DFT results

When the reaction SiHN(CH3)2* → N(CH3)2* + SiH* on Si/Ti-terminated C54-TiSi2(131) (axes a < b < c) is calculated with RPBE//rev-vdW-DF2 (remark: not checked against measurements), the energy change of the surface reaction, each species adsorbed on its own is -0.01 eV.

When an aluminum vacancy adjacent to a nitrogen vacancy in AlN (charge -1, spin 1/2, about Cs symmetry) is calculated with HSE06, the spin population summed over all Al atoms is 0.73 electrons and the spin population summed over all N atoms is 0.27 electrons.

When [Al(C2H5O7P2)(H2O)4] in water (octahedral, singlet, ligand bound by 2 phosphoryl O, protonated at alcohol O and phosphoryl O; ligand, in any protonation state: 1-hydroxyethane-1,1-diphosphonate) is calculated with B3LYP-D4/C-PCM with no outer waters, the oxygen–hydrogen bond length for the most positive hydrogen is 0.972 angstrom, the zero-point energy is 525.9 kJ/mol and the number of atoms coordinated to Al is 6.

When the reaction Hf-O + NH3 → Hf-NH2 + H-O of one molecule with one Hf-O bond in a-HfO2 (at one 1.92 Å bond picked for a low transition state and for a low product, with the attacked Hf bonded to 7 O, and the leaving O to 2 Hf at an angle of 113° to the bond) is calculated with PBE0-D3(BJ) on r²SCAN+rVV10 geometries (remark: a learned potential made the glass; the attacked bond doesn't fully break), the theoretical Γ-point band gap of the cell at the transition state is 5.96 eV and the theoretical cell bandgap at the Γ point after the reaction is 6.30 eV.

When an O atom (bonded to 3 In and 1 Zn at 2.06 to 2.29 Å) in amorphous In-Ga-Zn oxide (In:Ga:Zn = 3:1:1) (defect-free, quenched sample 2) is calculated with r2SCAN (remark: such values missed their lab check; a learned potential made the glass), the C_Q(¹⁷O) is 3.09 MHz and the quadrupole asymmetry parameter η is 0.42.

When one Re atom on free-standing monolayer 1H-MoSe2 with one Mo vacancy is calculated with rev-vdW-DF2 on r²SCAN+rVV10 geometries (remark: the same calculation in r2SCAN+rVV10 missed its lab check), the relative energy of the deepest site (zero: adatom on pristine sheet) is -10.63 eV.

We ran r²SCAN with semicore states on an O atom (bonded to 4 In at 2.11 to 2.36 Å) in amorphous In2O3 (defect-free, quenched sample 4) (remark: such values missed their lab check; a learned potential made the glass) and found that its C_Q(¹⁷O) is -1.85 MHz.

We ran PBEsol on a random distribution of Si on the Ti sublattice of TiC [#225] (5.8 per 100 lattice sites, or 12% of the Ti sites) and found that its N(EF) is 0.15 states/(eV atom).